Formula & System & Method & Remark & VBM depth below vacuum [eV] \\
\hline
Cd$_2$PCl & sheet, +2.4% uniaxial strain in its plane, at right angles to a shortest lattice vector, other dimensions held & MS2 & doubtful & 4.63 \\
CoCl$_2$ & sheet & PBE & - & 6.31 \\
HfZrSiGeTe$_8$ & sheet & PBEsol & - & 4.62 \\
PtS$_2$ & sheet & PBE & - & 6.34 \\